First-principles data

crystal	symmetry	system	theory	remark	result
β-Ga$_{2}$O$_{3}$	C2/m	V_O, +2 charged defects on 4-coordinated O sites, excluding scattering by free electrons and holes, mean over crystal directions	HSE06 (partly with r2SCAN force constants) + T-matrix and Boltzmann transport	the same calculation in r2SCAN missed its lab check on dopants that give free carriers; the defect's scattering is probably a little low; a lower structure may have been missed; this charge state may not be the stable one	lattice thermal conductivity at 300 K (1e17 defects/cm³) 16.2 W/(m K); lattice thermal conductivity at 300 K (1e18 defects/cm³) 16.2 W/(m K); lattice thermal conductivity at 300 K (1e19 defects/cm³) 15.9 W/(m K); lattice thermal conductivity at 300 K (1e20 defects/cm³) 13.5 W/(m K); lattice thermal conductivity at 300 K (1e21 defects/cm³) 7.62 W/(m K)
the gas-phase reaction WCl6 + NH3 → WCl5(NH2) + HCl	-	-	ωB97M(2)//PBE0-D3(BJ)	not checked against measurements; the barrier from the reactants' complex may be much higher	activation enthalpy at 298 K (one step, from separated reactants) 74.6 kJ/mol